- InGa3Se2S2 [P3m1, No. 156], -3% uniaxial strain parallel to [1-100]: PBE0@PBE calculated energy band gap 2.48 eV
- Ca2Sc2O5 [Ima2, No. 46]: HSE06+D3(BJ)-ATM calculated energy band gap 5.13 eV
- fluorite-type strontium dichloride [Fm-3m, No. 225]: DFT-r2SCAN calculated energy band gap 5.99 eV; vs measured: band gap 7.5 eV
- Cd8SSe4Te3 [P3m1, No. 156], (0001) biaxial strain, ε = +1%: DFT-PBE (remark: doubtful: the gap is so narrow that the bands may be crossed or inverted) calculated energy band gap 0.06 eV
- ordered Cd0.5Zn0.5Te [P3m1, No. 156]: HSE06@PBE calculated energy band gap 1.57 eV
- PdAgAl4 [P4/mmm]: DFT (LDA) calculated energy band gap 0.00 eV
- lithium zinc niobate [P4122, No. 91], (100) biaxial strain, ε_∥ = +1%, ε_⊥ = 0: DFT-PBEsol calculated energy band gap 2.86 eV
- Na2CO3 [C2/m], -1.2% biaxial strain in the (001) plane: PBE0@PBE calculated energy band gap 6.48 eV
- Hf2Sn2SeS7 [P1, No. 1], (001) biaxial strain, ε = +0.5%: DFT-PBEsol calculated energy band gap 0.24 eV
- stannic oxide [P42/mnm, No. 136], cell parameters taken from TiO2: DFT-HSE06 calculated energy band gap 5.26 eV; vs measured: unstrained SnO2 (tetragonal): band gap 3.6 eV (bulk value)
- CoNiGe2Si2 [R-3m, No. 166], under +1.12% shear between [1-100] and [0001]: DFT (LDA) calculated energy band gap 0.00 eV
- zinc-blende Si0.5Ge0.5, (001) biaxial strain, ε = -1.5%: DFT-PBEsol calculated energy band gap 0.29 eV; vs measured: Si0.5Ge0.5 (alloy, amorphous): optical gap 1.43 eV (film, hydrogenated a-Si,Ge:H, about 50 at.% Ge, magnetron sputtered, Tauc plot)